Simulation summary

A sheet of TiOBr (Pmmn) (2 layers) was studied in PBE+D3(BJ), where its vacuum work function equals 4.77 eV.
Within MACE-MPA-0 (machine-learned potential), an orthorhombic WMo₂(001) slab (Fmmm, #69) (6.7 Å film) is found to have a surface energy of 2.93 J/m².